## GaB2NSb2 [P3m1]
HSE06 results
density of states within about 0.2 eV of the Fermi level: 0.059 states/eV per atom
shear modulus (Hill average): 78.94 GPa
Young's modulus (Hill average): 191.4 GPa
elastic constant C11: 227.7 GPa
elastic constant C12: 58.28 GPa
elastic constant C13: 38.89 GPa

## Mg4Rh2PtAu [R-3m]
r2SCAN results
density of states within about 0.2 eV of the Fermi level: 0.155 states/eV per atom

## Hf4Mn [Ibam]
PBEsol results
density of states within about 0.2 eV of the Fermi level: 1.175 states/eV per atom
spin polarisation near the Fermi level: -7.47 %
largest spin moment on one atom: 0.765 μB

## CoPdAs [P4/nmm]
LDA results
density of states within about 0.2 eV of the Fermi level: 0.200 states/eV per atom

## IrCu3Al4 [Cmmm]
PBEsol results
density of states within about 0.2 eV of the Fermi level: 0.231 states/eV per atom

## PtCo4Ni3 [Pmm2]
PBEsol results
density of states within about 0.2 eV of the Fermi level: 1.125 states/eV per atom
spin polarisation near the Fermi level: -69.39 %
largest spin moment on one atom: 1.761 μB

## La3RuSn [Pm-3m]
vdW-DF-cx results
density of states within about 0.2 eV of the Fermi level: 0.583 states/eV per atom
shear modulus (Hill average): 29.76 GPa
Young's modulus (Hill average): 76.35 GPa
elastic constant C11: 107.4 GPa
elastic constant C12: 34.19 GPa
elastic constant C44: 25.90 GPa

## BaAu4Bi4 [I4/m], on the lattice of CaAu4Bi4
PBEsol results
density of states within about 0.2 eV of the Fermi level: 0.361 states/eV per atom
elastic constant C11: 44.68 GPa
elastic constant C12: 80.89 GPa
elastic constant C13: 66.87 GPa
elastic constant C33: 121.9 GPa
elastic constant C44: 11.01 GPa

## Sc3Cu4 [I4/mmm], under biaxial strain of +0.8% in the (001) plane
GAM results
density of states within about 0.2 eV of the Fermi level: 0.837 states/eV per atom
spin polarisation near the Fermi level: 14.72 %
largest spin moment on one atom: 0.150 μB

## InSnS [R-3m]
HSE06+D3(BJ) results
density of states within about 0.2 eV of the Fermi level: 0.073 states/eV per atom

## Sc3Zn4Si2 [P-62m]
HSE06 results
density of states within about 0.2 eV of the Fermi level: 0.284 states/eV per atom
shear modulus (Hill average): 78.32 GPa
Young's modulus (Hill average): 185.5 GPa
elastic constant C11: 189.5 GPa
elastic constant C12: 41.98 GPa
elastic constant C13: 59.45 GPa

## 1T'-TaTe2, at a pressure of 3 GPa
LDA results
density of states within about 0.2 eV of the Fermi level: 0.372 states/eV per atom

## CaAu4Bi4 [I4/m]
PBEsol results
density of states within about 0.2 eV of the Fermi level: 0.389 states/eV per atom

## cubic perovskite BaNbO3 [Pm-3m], +0.5% biaxial strain in the (111) plane
HSE06 results
density of states within about 0.2 eV of the Fermi level: 0.177 states/eV per atom

## HgSe [P63/mmc]
LDA results
remark: doubtful
density of states within about 0.2 eV of the Fermi level: 0.343 states/eV per atom

## TiNb2C2 [P4/mbm]
PBEsol results
density of states within about 0.2 eV of the Fermi level: 0.305 states/eV per atom

## FeCoPd6 [P4/mmm], biaxially strained by -2.25% in the (001) plane, cell otherwise fixed
MS-B86bl results
density of states within about 0.2 eV of the Fermi level: 0.760 states/eV per atom
spin polarisation near the Fermi level: -31.41 %
largest spin moment on one atom: 3.338 μB

## ScPt5As [P4/mmm]
revTPSS results
density of states within about 0.2 eV of the Fermi level: 0.235 states/eV per atom

## ZrCrIr6 [P4/mmm], fixed TaCrIr6 cell
MS0 results
density of states within about 0.2 eV of the Fermi level: 0.675 states/eV per atom
spin polarisation near the Fermi level: 16.90 %
largest spin moment on one atom: 1.842 μB

## IrPt2PdSi4 [Pm], under biaxial strain of +2% in the (010) plane
PBEsol results
density of states within about 0.2 eV of the Fermi level: 0.225 states/eV per atom
energy relative to the unstrained cell: 8.015 meV/atom
mean in-plane stress, positive in tension: 4.089 GPa

## ordered Mg0.25Cd0.75Se [C2/m]
PBEsol results
density of states within about 0.2 eV of the Fermi level: 0.148 states/eV per atom

## MoPt2 [Immm], at a pressure of 4 GPa
HSE06 results
density of states within about 0.2 eV of the Fermi level: 0.477 states/eV per atom
mean Fermi velocity: 6.600 10⁵ m/s

## IrNi8 [I4/mmm]
HSE06 results
density of states within about 0.2 eV of the Fermi level: 0.204 states/eV per atom
spin polarisation near the Fermi level: -2.34 %
largest spin moment on one atom: 1.110 μB

## Ru2PtAl3 [P4/mmm], at a pressure of 20 GPa
PBEsol results
density of states within about 0.2 eV of the Fermi level: 0.446 states/eV per atom

## Co6RuNi [Pmm2]
LDA results
density of states within about 0.2 eV of the Fermi level: 1.213 states/eV per atom
spin polarisation near the Fermi level: -16.48 %
largest spin moment on one atom: 1.589 μB

## Ta2Ir5Co [Amm2]
HSE06 results
density of states within about 0.2 eV of the Fermi level: 0.260 states/eV per atom

## Cs2TaBr4I2 [I4/mmm]
PBEsol results
remark: doubtful: a missing or small moment may come from starting with too little spin, or none
density of states within about 0.2 eV of the Fermi level: 0.974 states/eV per atom

## Ni8Ag [I4/mmm]
LDA results
density of states within about 0.2 eV of the Fermi level: 1.835 states/eV per atom
spin polarisation near the Fermi level: -79.84 %
largest spin moment on one atom: 0.585 μB

## TiCl3, sheet, uniaxial Δa/a0 = +2%, with a the shortest lattice vector
WC results
density of states within about 0.2 eV of the Fermi level: 0.864 states/eV per atom
spin polarisation near the Fermi level: 99.75 %
largest spin moment on one atom: 0.764 μB

## Pd2Si [P-62m], under biaxial strain of -1% in the (10-10) plane
r²SCAN+rVV10 results
density of states within about 0.2 eV of the Fermi level: 0.194 states/eV per atom
energy relative to the unstrained cell: 1.539 meV/atom
mean in-plane stress, positive in tension: -1.876 GPa

## LiHf2Cl6 [P-31m], at 1 GPa
revTPSS results
density of states within about 0.2 eV of the Fermi level: 0.768 states/eV per atom

## Cu5Si [P-62m]
SCAN results
density of states within about 0.2 eV of the Fermi level: 0.301 states/eV per atom